1. HgGa$_2$SiP$_4$ in I$\bar{4}$2m: HSE net spin moment 0.00 μB/atom
2. SrGa2As2 in P63/mmc: Meep, on r²SCAN with the gap of HSE06 wire-grid PER at 365 nm 47.9 dB, TM transmittance of the wire-grid polarizer at 365 nm 55 %